At the GGA-PBEsol level, Hf substituting for Ti (10-fold site) in ZrTiGe2Si2 (P2) (25% Hf) shows an electronic DOS in a window of about ±0.4 eV centered on the Fermi energy of 0.353 states/eV per atom.

At the MS2 level, CHfNTi (#160) shows an electronic DOS in a window of about ±0.4 eV centered on the Fermi energy of 0.283 states/eV per atom.